Computed values

We ran optB88-vdW on rev-vdW-DF2 geometries on an ordered monolayer of the carboxylic acid C19H38O2 (R-COOH → RCOO* + ½ H2, R = octadecyl) on clean Ta(110) (4.35 molecules per nm², 1 per cell) (remark: this kind of calculation missed its lab check; such changes were mostly too negative; noisy by about 0.05 eV; a carboxylate has bent over, and binds through its carbon too) and found that its change in work function on coating is -1.52 eV.